Calculated properties

PBEsol on HSE06 geometries gives a Hf-for-Al substitution next to a Hf-for-Al substitution in wurtzite AlN (charge 0, spin 1, about Cs symmetry, nucleus: Al with 4 N at 1.80 to 1.90 Å, 3.28 Å from the atom with the most spin) (remark: the ground state is unsure; the isotropic part lacks core polarization) an a_iso(²⁷Al) of 37.2 MHz and a ²⁷Al dipolar hyperfine coupling b (A∥ = a_iso + 2b) of 1.93 MHz.
DD-PBE0 on HSE06 geometries predicts that a Rh-for-Al substitution in alpha-Al2O3 (charge -1, spin 1/2, about C1 symmetry, nucleus: Al with 6 O at 1.82 to 2.03 Å, 2.76 Å from the atom with the most spin) (remark: the isotropic part lacks core polarization) has an a_iso(²⁷Al) of -4.65 MHz and a ²⁷Al dipolar hyperfine coupling b (A∥ = a_iso + 2b) of 0.73 MHz.